First-principles data

r2SCAN+rVV10 run on Fm-3m Th(110) on Pna21 MgSiN2(010) (remark: this method failed a lab check: work of separation) finished: work per unit area to separate the interface into two free surfaces = 2.11 J/m2
r2SCAN+rVV10 run on hexagonal WC(10-10)/cubic Ti3AlC(100) interface finished: work per unit area to separate the interface into two free surfaces = 4.41 J/m2, minimum atom–atom distance between film and substrate = 2.21 Å, contact potential difference Φ(film) − Φ(substrate) = 1.57 eV
r2SCAN+rVV10 run on hexagonal BN(0001)/rhombohedral Al4C3(0001) interface finished: work per unit area to separate the interface into two free surfaces = 0.380 J/m2, minimum atom–atom distance between film and substrate = 3.38 Å, interface dipole potential step ΔV = -0.312 eV
r2SCAN+rVV10 run on hexagonal ZnO(11-20)/orthorhombic CdP2(100) interface finished: work per unit area to separate the interface into two free surfaces = 0.892 J/m2, minimum atom–atom distance between film and substrate = 2.33 Å, interface dipole potential step ΔV = 0.324 eV
r2SCAN+rVV10 run on cubic LuS(100)/cubic MgS(100) interface (remark: this method failed a lab check: work of separation) finished: work per unit area to separate the interface into two free surfaces = 1.30 J/m2
r2SCAN+rVV10 run on hexagonal YGa2(0001)/cubic MgO(100) interface (remark: this method failed a lab check: work of separation) finished: work per unit area to separate the interface into two free surfaces = 0.684 J/m2
r2SCAN+rVV10 run on cubic BaF2(111)/trigonal Mg3Sb2(0001) interface finished: work per unit area to separate the interface into two free surfaces = 1.16 J/m2, minimum atom–atom distance between film and substrate = 1.98 Å, interface dipole potential step ΔV = -1.86 eV
r2SCAN+rVV10 run on orthorhombic YCrO3(110)/rhombohedral Ga2O3(10-11) interface finished: work per unit area to separate the interface into two free surfaces = 2.84 J/m2, minimum atom–atom distance between film and substrate = 1.84 Å, interface dipole potential step ΔV = -1.36 eV
r2SCAN+rVV10 run on cubic Cu(110)/tetragonal V8N(100) interface finished: work per unit area to separate the interface into two free surfaces = 4.19 J/m2, minimum atom–atom distance between film and substrate = 2.41 Å, contact potential difference Φ(film) − Φ(substrate) = -0.276 eV
r2SCAN+rVV10 run on P-4m2 InGaAs2(100) [zincblende (110)] on I-42d CdGeAs2(110) finished: work per unit area to separate the interface into two free surfaces = 1.44 J/m2, minimum atom–atom distance between film and substrate = 2.42 Å, interface dipole potential step ΔV = 0.118 eV
r2SCAN+rVV10 run on R-3c Al2O3(0001) on Pnnm FeSe2(001), fit 2 finished: work per unit area to separate the interface into two free surfaces = 0.614 J/m2, minimum atom–atom distance between film and substrate = 2.49 Å, interface dipole potential step ΔV = 0.0722 eV
r2SCAN+rVV10 run on Fm-3m Li2Te(111) on Fm-3m Mg2Sn(111) finished: work per unit area to separate the interface into two free surfaces = 0.834 J/m2, minimum atom–atom distance between film and substrate = 2.83 Å, interface dipole potential step ΔV = -0.867 eV
r2SCAN+rVV10 run on trigonal MgBr2(0001)/cubic Li2O(111) interface finished: work per unit area to separate the interface into two free surfaces = 0.211 J/m2, minimum atom–atom distance between film and substrate = 2.85 Å, interface dipole potential step ΔV = -0.0851 eV
r2SCAN+rVV10 run on tetragonal GeO2(110)/trigonal ZrS2(0001) interface finished: work per unit area to separate the interface into two free surfaces = 0.290 J/m2, minimum atom–atom distance between film and substrate = 3.00 Å, interface dipole potential step ΔV = 0.0502 eV
r2SCAN+rVV10 run on cubic CaF2(110)/cubic MgSc2S4(110) interface finished: work per unit area to separate the interface into two free surfaces = 0.614 J/m2, minimum atom–atom distance between film and substrate = 1.98 Å, interface dipole potential step ΔV = -1.67 eV
r2SCAN+rVV10 run on trigonal La2O3(01-11)/hexagonal CdS(10-10) interface finished: work per unit area to separate the interface into two free surfaces = 0.739 J/m2, minimum atom–atom distance between film and substrate = 2.18 Å, interface dipole potential step ΔV = -1.46 eV
r2SCAN+rVV10 run on P63/mmc AuSn(10-10) on Fm-3m NaBr(100), fit 2 (remark: this method failed a lab check: work of separation) finished: work per unit area to separate the interface into two free surfaces = 0.215 J/m2
r2SCAN+rVV10 run on hexagonal GaN(11-20)/orthorhombic MgGeN2(010) interface finished: work per unit area to separate the interface into two free surfaces = 4.10 J/m2, minimum atom–atom distance between film and substrate = 1.89 Å, interface dipole potential step ΔV = 0.724 eV
r2SCAN+rVV10 run on orthorhombic Ag3PSe4(010)/monoclinic Zn3Mo2O9(001) interface finished: work per unit area to separate the interface into two free surfaces = 0.405 J/m2, minimum atom–atom distance between film and substrate = 2.70 Å, interface dipole potential step ΔV = 0.317 eV
r2SCAN+rVV10 run on cubic RuAl(110)/orthorhombic Rb2Se3(110) interface (remark: this method failed a lab check: work of separation) finished: work per unit area to separate the interface into two free surfaces = 1.41 J/m2
r2SCAN+rVV10 run on tetragonal TaNi2(001)/hexagonal AlN(10-10) interface (remark: this method failed a lab check: work of separation) finished: work per unit area to separate the interface into two free surfaces = 2.68 J/m2
r2SCAN+rVV10 run on cubic MgS(100)/tetragonal ZnGa2S4(100) interface finished: work per unit area to separate the interface into two free surfaces = 0.257 J/m2, minimum atom–atom distance between film and substrate = 2.72 Å, interface dipole potential step ΔV = 0.586 eV
r2SCAN+rVV10 run on P-6m2 NbN(10-10) on Pnma SrSnO3(010) (remark: this method failed a lab check: work of separation) finished: work per unit area to separate the interface into two free surfaces = 2.05 J/m2
r2SCAN+rVV10 run on tetragonal RuO2(101)/tetragonal TiSb2(101) interface, coincidence cell 2 finished: work per unit area to separate the interface into two free surfaces = 2.39 J/m2, minimum atom–atom distance between film and substrate = 1.76 Å, contact potential difference Φ(film) − Φ(substrate) = 1.12 eV